With AFQMC on cohesion (with the RPA's size correction), we obtain for Mg<sub>2</sub>Ge<sub>2</sub>SbP<sub>3</sub> [C2] an E<sub>coh</sub> (AFQMC) of 3.37 eV per atom and a correlation share of E<sub>coh</sub> of 48.9 %.

Calculations on CdCu<sub>2</sub>GeTeSe<sub>3</sub> [Cm] with HSE06 yield a calculated bandgap energy of 0.79 eV.